{"compound": "interstitial H in a non-crystalline In-Ga-Zn mixed oxide (In:Ga:Zn = 10:1:1 by moles of metal)", "system": "EF = E_CBM, μ = ½E(H₂)", "method": "DD-PBE0", "remark": "a learned potential made the glass; not checked against measurements", "formation energy spread (1σ) over sites at charge +1 [eV]": 0.25, "std. dev. of ΔEf among defect sites (charge state -1, only hydride sites kept at -1) [eV]": 0.39}